Simulation summary

We ran rev-vdW-DF2 on the reaction Si2H6* → 2 SiH3* on Si-terminated NiSi2(111) precovered with 5.2 CH2CHCH2 per nm² (1.15 nm² cell) (remark: this method missed its lab check on clean surfaces' barriers; the surface itself rearranges; the layer rearranges into a lower form than its reference; the layer has a lower arrangement that the search missed; counts from the reactant's rearranged layer; the search may have missed a lower arrangement of the layer; no saddle, and the path may rise further) and found that its barrier along the proposed path, relative to the adsorbed reactant is 2.92 eV.